Calculated properties

At the r2SCAN with the coupling to phonons level, DyCu4Zn2 in I4/mmm shows a γ (r2SCAN) of 10.53 mJ/(mol K²).
According to r2SCAN, the (11-20) face of Al3O3N in R-3m has a surface energy γ of 2.5 J/m^2.